Calculated properties

Calculations on Y2GeCl8 (space group C2/m) with r²SCAN+rVV10 shifted to the HSE06 gap yield a principal refractive index at 589 nm (axis inclined 37° to c) of 1.95, a real part of the refractive index for E ∥ b at 589 nm of 2.08 and a refractive index at 589 nm in a direction 40° from the a axis of 2.09.
Calculations on Cs6HI3Cl2 (space group C2/m) with r²SCAN+rVV10 shifted to the HSE06 gap yield a real part of the refractive index for E ∥ b at 589 nm of 1.69, a refractive index n along [100] at λ = 589 nm of 1.69 and a refractive index at 589 nm normal to the ab plane of 1.71.
Calculations on CsHgAlF6 (space group Imma) with r²SCAN shifted to the HSE06 gap yield a refractive index n along [100] at λ = 589 nm of 1.55, a real part of the refractive index for E ∥ b at 589 nm of 1.54 and a c-axis refractive index at 589 nm of 1.53.
With r²SCAN+rVV10 shifted to the HSE06 gap, we obtain for CdSHI (space group Pmn21) a refractive index n along [100] at λ = 589 nm of 2.40, a real part of the refractive index for E ∥ b at 589 nm of 2.37 and a c-axis refractive index at 589 nm of 2.46.
With r²SCAN shifted to the HSE06 gap, we obtain for Pr2NF3 (space group C2/m) a refractive index at 589 nm in a direction 33° from the a axis of 1.94, a principal refractive index at 589 nm (axis inclined 43° to c) of 2.01 and a real part of the refractive index for E ∥ b at 589 nm of 2.04.
Calculations on Na2KSbBr6 (space group R3) with r²SCAN shifted to the HSE06 gap + spin-orbit coupling yield a refractive index at 589 nm (E ⊥ c) of 2.06 and a c-axis refractive index at 589 nm of 2.04.
Calculations on C5H4O3 (space group P212121) with r²SCAN+rVV10 shifted to the HSE06 gap yield a refractive index n along [100] at λ = 589 nm of 1.71, a real part of the refractive index for E ∥ b at 589 nm of 1.64 and a c-axis refractive index at 589 nm of 1.73.
With r²SCAN shifted to the HSE06 gap, we obtain for NaYSe2O6 (space group Pna21) a refractive index n along [100] at λ = 589 nm of 1.78, a real part of the refractive index for E ∥ b at 589 nm of 1.84 and a c-axis refractive index at 589 nm of 1.90.
Calculations on PdFr2As2 (space group Cmcm) with r²SCAN+rVV10 shifted to the HSE06 gap yield a refractive index n along [100] at λ = 589 nm of 3.17, a real part of the refractive index for E ∥ b at 589 nm of 4.18 and a c-axis refractive index at 589 nm of 4.94.
Calculations on MnSrSeO6 (space group P312) with r²SCAN+U shifted to the HSE06 gap yield a refractive index at 589 nm (E ⊥ c) of 2.15 and a c-axis refractive index at 589 nm of 1.96.
Calculations on TiAgRbCl6 (space group P312) with r²SCAN+rVV10 shifted to the HSE06 gap yield a refractive index at 589 nm (E ⊥ c) of 2.10 and a c-axis refractive index at 589 nm of 1.88.
With r²SCAN+rVV10 shifted to the HSE06 gap, we obtain for C20H40Cl2CoN8O6 (space group P-1) a refractive index at 589 nm in a direction 29° from the a axis of 1.54, a principal refractive index at 589 nm (axis inclined 15° to c) of 1.57 and a refractive index n at 27° from [010] (λ = 589 nm) of 1.62.
Calculations on HgTlIF2 (space group P21/m) with r²SCAN+rVV10 shifted to the HSE06 gap yield a real part of the refractive index for E ∥ b at 589 nm of 2.15, a refractive index at 589 nm in a direction 42° from the a axis of 2.22 and a principal refractive index at 589 nm (axis inclined 30° to c) of 2.51.
Calculations on Li5S2Cl (space group P21/c) with r²SCAN shifted to the HSE06 gap yield a c-axis refractive index at 589 nm of 1.89, a real part of the refractive index for E ∥ b at 589 nm of 1.89 and a refractive index along a* (λ = 589 nm) of 1.90.
Calculations on ordered RbYbSb0.5P0.5 (space group P4mm) with r²SCAN+rVV10 shifted to the HSE06 gap yield a refractive index at 589 nm (E ⊥ c) of 3.15 and a c-axis refractive index at 589 nm of 2.86.
Calculations on BiBaK (space group P63/mmc) with r²SCAN shifted to the HSE06 gap + spin-orbit coupling yield a refractive index at 589 nm (E ⊥ c) of 3.85 and a c-axis refractive index at 589 nm of 3.50.
Calculations on BiLa3O7 (space group Cmcm) with r²SCAN shifted to the HSE06 gap yield a refractive index n along [100] at λ = 589 nm of 2.16, a real part of the refractive index for E ∥ b at 589 nm of 2.13 and a c-axis refractive index at 589 nm of 2.16.
Calculations on HgSrTl2Br6 (space group R3) with r²SCAN+rVV10 shifted to the HSE06 gap yield a refractive index at 589 nm (E ⊥ c) of 2.11 and a c-axis refractive index at 589 nm of 2.05.
With r²SCAN shifted to the HSE06 gap, we obtain for RbNbSi3O9 (space group P-6c2) a refractive index at 589 nm (E ⊥ c) of 1.70 and a c-axis refractive index at 589 nm of 1.75.
With r²SCAN+rVV10 shifted to the HSE06 gap, we obtain for LiCs2AsS4 (space group Cmc21) a refractive index n along [100] at λ = 589 nm of 2.12, a real part of the refractive index for E ∥ b at 589 nm of 2.03 and a c-axis refractive index at 589 nm of 2.06.
Calculations on AcYO2S (space group P4mm) with r²SCAN shifted to the HSE06 gap yield a refractive index at 589 nm (E ⊥ c) of 2.10 and a c-axis refractive index at 589 nm of 2.09.
Calculations on ScP2O7 (space group P21) with r²SCAN shifted to the HSE06 gap yield a refractive index at 589 nm in a direction 8° from the a axis of 1.51, a real part of the refractive index for E ∥ b at 589 nm of 1.28 and an index of refraction at 589 nm almost perpendicular to the ab-plane of 1.39.
With r²SCAN+U+rVV10 shifted to the HSE06 gap, we obtain for β-CrTl4I6 a refractive index n along [100] at λ = 589 nm of 2.48, a real part of the refractive index for E ∥ b at 589 nm of 2.43 and a c-axis refractive index at 589 nm of 2.46.
Calculations on AgNbO3 (space group R-3) with r²SCAN shifted to the HSE06 gap yield a refractive index at 589 nm (E ⊥ c) of 2.32 and a c-axis refractive index at 589 nm of 2.21.
Calculations on ZnSrO2 (space group Pna21) with r²SCAN shifted to the HSE06 gap yield a refractive index n along [100] at λ = 589 nm of 1.91, a real part of the refractive index for E ∥ b at 589 nm of 1.87 and a c-axis refractive index at 589 nm of 1.85.
With r²SCAN+rVV10 shifted to the HSE06 gap, we obtain for InBi3Se6 (space group R3m) a refractive index at 589 nm (E ⊥ c) of 5.46 and a c-axis refractive index at 589 nm of 4.40.
Calculations on CoLi2NaH6 (space group P-3m1) with r²SCAN shifted to the HSE06 gap yield a refractive index at 589 nm (E ⊥ c) of 1.74 and a c-axis refractive index at 589 nm of 1.68.
Calculations on Nb3NpRb2O12 (space group R-3m) with r²SCAN shifted to the HSE06 gap yield a refractive index at 589 nm (E ⊥ c) of 2.22 and a c-axis refractive index at 589 nm of 2.17.
Calculations on ErTb2N3 (space group P-3m1) with r²SCAN shifted to the HSE06 gap yield a refractive index at 589 nm (E ⊥ c) of 2.92 and a c-axis refractive index at 589 nm of 2.91.
With r²SCAN+U shifted to the HSE06 gap, we obtain for V2ZrMgO6 (space group P1) a principal refractive index at 589 nm (axis inclined 21° to c) of 2.16, a refractive index n at 61° from [010] (λ = 589 nm) of 2.20 and a refractive index at 589 nm in a direction 24° from the a axis of 2.25.
With r²SCAN shifted to the HSE06 gap, we obtain for Sr3OS2 (space group P-3m1) a refractive index at 589 nm (E ⊥ c) of 2.09 and a c-axis refractive index at 589 nm of 2.12.
Calculations on C9H13FN6O3 (space group P-1) with r²SCAN+rVV10 shifted to the HSE06 gap yield a refractive index n at 44° from [010] (λ = 589 nm) of 1.48, a refractive index at 589 nm in a direction 39° from the a axis of 1.85 and a principal refractive index at 589 nm (axis inclined 31° to c) of 2.00.